DFT results

## the Si adatom on Si-terminated C49 TiSi2(021), top atoms shifted to the lowest form found in the cut's own cell
RPBE results
remark: not checked against measurements; uses lower magnetic states in which it wasn't relaxed
effective formation energy for the stoichiometric composition of the bulk at 300 °C, relative to that bulk: 0.35 eV

## CF3⁺ + SH⁻ channel in the electron-impact ion-pair dissociation of gas-phase CF3SH, parent molecule: trifluoromethanethiol
B2GP-PLYP-D3(BJ)//ωB97X-D3(BJ) results
remark: not checked against measurements
E_th (thermochemical, 0 K): 10.04 eV

## bare Cu(111) versus amorphous HfO2 with 6.7 OH per nm², initial uptake of (cyclopentadienyl)tris(dimethylamido)hafnium after the inhibitor methanethiol (100 Pa; a full layer wherever it stays), precursor at 10 Pa
transition-state theory on optB88-vdW//r²SCAN+rVV10 (no better than guessing on published processes) results
remark: r2SCAN+rVV10 missed its lab check on sticking probabilities; first steps on ideal surfaces, not a film's selectivity; one patch of a glass that a learned potential made; the limits are for a further step that takes 1 s or no time; this approach missed its lab check on selectivity; uptake on HfO2 may be too low
lower limit of log_10[R_uptake(Cu(111))/R_uptake(HfO2)] at 150 °C: -16.0
upper limit of the log10 uptake-rate ratio Cu(111)/HfO2 at 150 °C: -3.9

## gaseous V(SH)3, name: tris(sulfanyl)vanadium
CCSD(T)//ωB97X-D3(BJ) results
remark: not checked against measurements
vertical ionization potential: 8.75 eV
vertical electron affinity: 1.92 eV
EA (adiabatic): 2.37 eV
vertical detachment energy of the anion: 2.83 eV

## reaction Ir(CH2CHCHCH2)(Cp)* + O* → Ir(cyclo[CCHCHCHCH])(CH2CHCHCH2)* + OH* on Ir(211)
r²SCAN+rVV10//rev-vdW-DF2 results
remark: the same calculation in rev-vdW-DF2 missed its lab check; the barrier may be far too high, as the path may not begin at the reactant's lowest pose
activation barrier with respect to the separately adsorbed reactants: 1.49 eV

## (-111) facet of monoclinic HfO2 hydroxylated to 2.3 terminal and 2.3 bridging OH sites per nm², band of the antisymmetric C-O stretch of O bonded to C and Hf (one mode per cell) at the reacting site after the step OH* + CF3COOH → O2CCF3* + H2O, supercell cross-section 1.3 nm²
rev-vdW-DF2 results
remark: not checked against measurements; the product may have lower forms
absolute IR intensity A per cell (E-field perpendicular to the surface): 0.1 km/mol

## gaseous AlMe2(CF3)⁺, doublet, cation of: dimethyl(trifluoromethyl)aluminium
ωB97X-D3(BJ) results
charge on the Al atom from Hirshfeld population analysis (HPA): 0.78 e
Hirshfeld charge per methyl ligand: -0.02 e
Hirshfeld charge q(CF₃): 0.25 e
Hirshfeld spin on Al: 0.11
unpaired spin population on each methyl ligand from Hirshfeld analysis: 0.04
Hirshfeld spin population on the CF3 ligand: 0.82

## gaseous InF2Br, name: bromodifluoroindium
binary-encounter-Bethe (BEB) theory on Hartree-Fock orbitals with an ωB97M-V threshold results
remark: not checked against measurements
total electron-impact ionization cross section Q_ion(12 eV): 0.0845 Å²
total electron-impact ionization cross section Q_ion(15 eV): 0.883 Å²
total electron-impact ionization cross section Q_ion(20 eV): 2.58 Å²
total electron-impact ionization cross section Q_ion(30 eV): 5.16 Å²
total electron-impact ionization cross section Q_ion(50 eV): 7.73 Å²
total electron-impact ionization cross section Q_ion(70 eV): 8.58 Å²

## wurtzite BeO, Mg-on-Be substitution, neutral defects, 1 × 10²⁰ cm⁻³, directionally averaged
r²SCAN + T-matrix and Boltzmann transport results
remark: this method missed its lab check
phononic thermal conductivity k_ph at 200 K: 288 W/m·K
phononic thermal conductivity k_ph at 400 K: 156 W/m·K
phononic thermal conductivity k_ph at 600 K: 105 W/m·K

## gaseous CBrI2, name: bromodiiodomethyl radical
r²SCAN-D4//ωB97X-D3(BJ) results
remark: not checked against measurements
vertical ionization potential: 7.58 eV
vertical electron affinity: 1.01 eV
EA (adiabatic): 2.37 eV
vertical detachment energy of the anion: 3.05 eV

## Cu (Fm-3m), interstitial O paired with Ta substituting for Cu, 108 atoms in the defect-free supercell
DFT (r2SCAN) results
remark: not checked against measurements; only an order of magnitude, with no vibrational entropy
equilibrium log₁₀[c_pair/(c_1 c_2)] in dilute solution at 100 °C (c_1 and c_2 for unpaired atoms, all concentrations per host atom): 14.4
equilibrium log₁₀[c_pair/(c_1 c_2)] in dilute solution at 400 °C (c_1 and c_2 for unpaired atoms, all concentrations per host atom): 8.3

## gaseous Mo(CO)3(PF3), name: tricarbonyl(trifluorophosphine)molybdenum
PBE0-D3(BJ)//ωB97X-D3(BJ) results
remark: not checked against measurements
vertical ionization potential: 8.52 eV
adiabatic IE: 8.15 eV
vertical electron affinity: 1.57 eV
EA (adiabatic): 1.87 eV
vertical detachment energy of the anion: 2.10 eV